When the gas-phase reaction Zn(tBu)2 → ZnH(tBu) + Me2C=CH2 is calculated with PBE0-D3(BJ) (remark: not checked against measurements), the ΔrH(298 K) is 79.3 kJ/mol and the entropy of reaction, ΔS_rxn (T = 298 K, P = 1 bar) is 166 J/(mol K).
We ran CCSD(T)//PBE0-D3(BJ) on the gas-phase reaction Hf(MeCp)2Me(OMe) + NH3 → Hf(MeCp)2(NH2)(OMe) + CH4 (remark: not checked against measurements) and found that its ΔrH(298 K) is -92.0 kJ/mol.
When the gas-phase abstraction reaction of H atoms with RuCl₄ to give RuCl₃ and HCl is calculated with PBE0-D3(BJ)//ωB97X-D3(BJ) (remark: the same calculation in ωB97M-V missed its lab check on transition metals' reaction enthalpies; a ground state's spin is unsure), the reaction enthalpy ΔHr (298 K) is -184.6 kJ/mol.
When the gas-phase reaction Co(CH2CHCH2)(CO)3 → Co(CH2CHCH2)(CO)2 + CO is calculated with optB88-vdW//PBE0-D3(BJ) (remark: the same calculation in ωB97M-V missed its lab check), the heat of reaction, ΔH, at 298 K is 115.1 kJ/mol.
We ran PW6B95-D3(BJ)//ωB97X-D3(BJ) on the gas-phase abstraction reaction of H atoms with HfCl₄ to give HfCl₃ and HCl (remark: the same calculation in ωB97M-V missed its lab check on transition metals' reaction enthalpies; strong spin-orbit coupling is left out) and found that its reaction enthalpy ΔHr (298 K) is 70.0 kJ/mol.
We ran ωB97M-V//ωB97X-D3(BJ) on the gas-phase conversion of TaBr₅ to Ta(SiH₃)Br₄ via silylation by SiH₄ with release of HBr (remark: not checked against measurements) and found that its reaction enthalpy ΔHr (298 K) is 108.8 kJ/mol, its free enthalpy of reaction ΔrG at 100 °C and 1 bar is 102.7 kJ/mol, its free enthalpy of reaction ΔrG at 200 °C and 1 bar is 101.2 kJ/mol, its free enthalpy of reaction ΔrG at 300 °C and 1 bar is 99.5 kJ/mol and its free enthalpy of reaction ΔrG at 400 °C and 1 bar is 97.8 kJ/mol.
We ran PBE0-D3(BJ) on the gas-phase reaction V(OtBu)4 → V(OH)(OtBu)3 + Me2C=CH2 (remark: not checked against measurements) and found that its ΔrH(298 K) is 84.1 kJ/mol and its entropy of reaction, ΔS_rxn (T = 298 K, P = 1 bar) is 206 J/(mol K).
When the gas-phase reaction Pt(CH3)2(CO)2 → Pt(CO)2 + C2H6 is calculated with r2SCAN+rVV10//PBE0-D3(BJ) (remark: not checked against measurements), the heat of reaction, ΔH, at 298 K is 6.1 kJ/mol.
When the gas-phase reaction Si(CH3)3(N(CH3)2) + SiH(OSiH3)3 → Si(CH3)3(Si(OSiH3)3) + HN(CH3)2 (second reactant: a molecular model of a hydride; surface modeled: silica) is calculated with PW6B95-D3(BJ)//ωB97X-D3(BJ) (remark: not checked against measurements), the reaction enthalpy ΔHr (298 K) is 63.1 kJ/mol.
When the gas-phase reaction SiI3N(C(CH3)(NCH3))(CH3) → CH3NC(CH3)NCH2 + SiHI3 is calculated with rev-vdW-DF2//PBE0-D3(BJ) (remark: not checked against measurements), the heat of reaction, ΔH, at 298 K is 203.2 kJ/mol.
When the gas-phase reaction HfCp2Me2 + HF → HfCp2MeF + CH4 is calculated with PBE0-D3(BJ), the ΔrH(298 K) is -207.1 kJ/mol and the entropy of reaction, ΔS_rxn (T = 298 K, P = 1 bar) is 1 J/(mol K).
We ran rev-vdW-DF2//PBE0-D3(BJ) on the gas-phase reaction O3 → O2 + O (remark: not checked against measurements) and found that its heat of reaction, ΔH, at 298 K is 168.6 kJ/mol.
When the gas-phase reaction ZrCl3(NHEt) → ZrCl3(NH2) + C2H4 is calculated with ωB97M-V//PBE0-D3(BJ) (remark: not checked against measurements), the ΔrH(298 K) is 74.3 kJ/mol, the reaction Gibbs energy, ΔrG, at T = 298 K and p = 1 bar is 24 kJ/mol, the reaction Gibbs energy, ΔrG, at T = 500 K and p = 1 bar is -12 kJ/mol and the reaction Gibbs energy, ΔrG, at T = 700 K and p = 1 bar is -49 kJ/mol.
We ran ωB97M-V//PBE0-D3(BJ) on the gas-phase reaction Ru(thd)2(CO)2 + H2 → RuH(thd)(CO)2 + Hthd (thd: 2,2,6,6-tetramethyl-3,5-heptanedionato) (remark: not checked against measurements) and found that its ΔrH(298 K) is 70.8 kJ/mol, its reaction Gibbs energy, ΔrG, at T = 298 K and p = 1 bar is 42 kJ/mol, its reaction Gibbs energy, ΔrG, at T = 500 K and p = 1 bar is 21 kJ/mol and its reaction Gibbs energy, ΔrG, at T = 700 K and p = 1 bar is 1 kJ/mol.
When the gas-phase reaction Rh(iPr-amd)(C2H4)2 + NH3 → Rh(NH2)(C2H4)2 + HiPr-amd (iPr-amd: N,N'-diisopropylacetamidinato) is calculated with ωB97M(2)//PBE0-D3(BJ) (remark: not checked against measurements), the ΔrH(298 K) is 138.0 kJ/mol.
When the gas-phase reaction Mg(OEt)2 → Mg(OH)(OEt) + C2H4 is calculated with r2SCAN-D4//PBE0-D3(BJ) (remark: not checked against measurements), the ΔrH(298 K) is 59.6 kJ/mol.